Simulation summary

When trigonal Al₃AsPSb (112̄0) (space group P3m1) (t_film = 4.1 Å) is calculated with HSE06+D3(BJ), the CBM depth below vacuum is 3.5 eV. When the (001) surface of Na2S (space group Pnma) (4.2 Å film) is calculated with PBEsol, the CBM depth below vacuum is 1.4 eV. When orthorhombic AlAs₂Ga₂P (010) (space group Imm2) (t_film = 8.0 Å) is calculated with SCAN, the CBM depth below vacuum is 4.0 eV. When rhombohedral AgAuI₂ (112̄0) (space group R3m) (t_film = 9.1 Å) is calculated with PBE0@PBE (remark: doubtful: the cells may differ in a second way, such as a distortion that only some of them made, so their differences needn't come from the stated change), the CBM depth below vacuum is 3.3 eV. When trigonal AlGaNP (112̄0) (space group P3m1) (t_film = 8.9 Å) is calculated with HSE06, the CBM depth below vacuum is 4.2 eV. We ran revPBE+D3 on the (11-20) surface of InGa2Sb3 (space group P3m1) (8.8 Å film) and found that its CBM depth below vacuum is 3.6 eV. We ran rev-vdW-DF2 on a 2D sheet of monoclinic ordered W₀.₂₅Mo₀.₇₅O₃ (space group Cm) (2-layer slab) (remark: doubtful) and found that its CBM depth below vacuum is 7.7 eV. We ran r²SCAN on a 2D sheet of tellurite (O₂Te) (2-layer slab) and found that its CBM depth below vacuum is 3.5 eV.